We ran r2SCAN meta-GGA on Pd7AlGe2 in I4/mmm and found that its DOS(E_F) is 0.29 per eV per atom.